Computed values

1. vacuum-separated HfO2 (100) slab containing 6 cation planes and constructed from the non-centrosymmetric orthorhombic structure (space group Pca2_1), polar axis c, 1×2 cell, bare, doped with 1 N for O and 1 F for O per 51 Å² cell, dopants in the second cation layer: LDA on r2SCAN+rVV10 geometries (remark: the same calculation in r2SCAN+rVV10 missed its lab check; the doped film is only metastable; the doped film is only metastable with the dopants in the middle) seg. energy w.r.t. film centre (negative = favourable) -0.127 eV per N
2. M-phase (P21/c) ZrO2 (001) film with 6 layers of metal ions and vacuum on both sides, 2×1 cell, bare, doped with 1 N for O and 1 F for O per 54 Å² cell, dopants in the second cation layer: one-shot HSE06 on r2SCAN+rVV10 orbitals and geometries (remark: the same calculation in r2SCAN+rVV10 missed its lab check) seg. energy w.r.t. film centre (negative = favourable) -0.081 eV per N